| formula | system | method | remark | result |
|---|---|---|---|---|
| N₂H₄* dissociation to NH₂NH* and H* on the Mo/N termination of β-Mo₂N(001) | - | optB88-vdW//rev-vdW-DF2 | the same calculation in rev-vdW-DF2 missed its lab check | activation barrier from the adsorbed reactant 0.61 eV; energy of the transition state relative to the gas-phase reactant -1.18 eV |
| splitting of an adsorbed CCCC molecule into 2 C2 adspecies on Ru(10-15) | - | RPBE//rev-vdW-DF2 | - | activation barrier from the adsorbed reactant 0.53 eV |
| decomposition of surface-bound RuCl(CO)₂ to surface-bound RuCl(CO) and CO on aluminum-terminated RuAl(100) | - | rev-vdW-DF2 | this method missed its lab check | activation barrier from the adsorbed reactant 1.64 eV |
| the reaction Mo((CH3)3CN)2(N(CH3)2)2* → Mo(CH3C(CH2)(CH3)N)((CH3)3CN)(N(CH3)2)2* + H* on Mo(110) precovered with 24.0 B per nm² | 1.75 nm² cell | r2SCAN+rVV10//rev-vdW-DF2 | the same calculation in rev-vdW-DF2 missed its lab check on clean surfaces' barriers; the search may have missed a lower arrangement of the layer | activation barrier from the adsorbed reactant 1.63 eV; energy of the transition state relative to the gas-phase reactant -2.46 eV |
| reaction SiClI3* → SiI3* + Cl* on Si-terminated ZrSi2(021) (axes c < a < b) | - | rev-vdW-DF2 | this method missed its lab check; the path may rise further; only an estimate, as no saddle converged | activation barrier from the adsorbed reactant 0.00 eV; energy of the transition state relative to the gas-phase reactant -0.91 eV |
| dissociation of adsorbed cyclo[CH(SiCl)CHCHCHCH] into adsorbed Cp and SiCl on the Ni-terminated (100) surface of δ-Ni₂Si (lattice parameters b < a < c) | - | r2SCAN+rVV10//rev-vdW-DF2 | the same calculation in rev-vdW-DF2 missed its lab check | activation barrier from the adsorbed reactant 0.67 eV |
| surface reaction CHNH_ads → CNH_ads + H_ads on single-crystal W(110) | - | r2SCAN+rVV10//rev-vdW-DF2 | the same calculation in rev-vdW-DF2 missed its lab check | activation barrier from the adsorbed reactant 1.28 eV |
| reaction AlH3(N(CH3)3)* → AlH2(N(CH3)3)* + H* on Al/Ni-terminated NiAl(110) precovered with 3.2 CH2CHCH2 per nm² | periodic surface cell of 0.94 square nanometres | RPBE//rev-vdW-DF2 | - | activation barrier from the adsorbed reactant 0.18 eV; energy of the transition state relative to the gas-phase reactant 0.09 eV; energy of the transition state less that on the clean surface, both relative to the gas 1.05 eV |
| reaction SiC* → C* + Si* on Si-terminated tetragonal WSi2(112) | - | RPBE//rev-vdW-DF2 | the surface itself rearranges | activation barrier from the adsorbed reactant 1.08 eV |
| CH₂CHCHC* → CHCHCHC* + H* on the Si-terminated (10-11) surface of hexagonal MoSi₂ | - | optB88-vdW//rev-vdW-DF2 | the same calculation in rev-vdW-DF2 missed its lab check; the barrier may be too low, as DFT didn't follow the whole path | activation barrier from the adsorbed reactant 0.90 eV |
| the reaction SiFI3* → SiI3* + F* on Si-terminated NiSi2(111) | - | optB88-vdW//rev-vdW-DF2 | the same calculation in rev-vdW-DF2 missed its lab check; the path may rise further; only an estimate, as no saddle converged | activation barrier from the adsorbed reactant 0.34 eV; energy of the transition state relative to the gas-phase reactant -0.47 eV |
| reaction cyclo[CCHCHCHCHCH]* → cyclo[CCCHCHCHCH]* + H* on Si-terminated Mo₃Si(110) | - | r2SCAN+rVV10//rev-vdW-DF2 | the same calculation in rev-vdW-DF2 missed its lab check | activation barrier from the adsorbed reactant 0.85 eV |
| the reaction BHOC(CF3)(CHC(CF3)(O))* → hfac* + BH* on Ir(211) | hfac: hexafluoroacetylacetonate | optB88-vdW//rev-vdW-DF2 | the same calculation in rev-vdW-DF2 missed its lab check | activation barrier from the adsorbed reactant 0.98 eV |
| NH₃* dissociation to NH₂* + H* on CH₂CHCH₂/Rh(111) with 2.0 CH₂CHCH₂ species/nm² | periodic surface cell of 1.01 square nanometres | rev-vdW-DF2 | this method missed its lab check on clean surfaces' barriers | activation barrier from the adsorbed reactant 1.29 eV; reverse activation barrier from the separately adsorbed products 1.28 eV; energy of the transition state relative to the gas-phase reactant 0.38 eV; energy of the transition state less that on the clean surface, both relative to the gas 0.15 eV |
| the reaction Al(C2H5)Br* → AlBr* + C2H5* on Al/Sc-terminated Al3Sc(111) | - | optB88-vdW//rev-vdW-DF2 | the same calculation in rev-vdW-DF2 missed its lab check | activation barrier from the adsorbed reactant 1.14 eV |
| surface reaction AlH(N(CH₃)₃)(ads) → Al(N(CH₃)₃)(ads) + H(ads) on Cu(111) | - | RPBE//rev-vdW-DF2 | - | activation barrier from the adsorbed reactant 0.38 eV |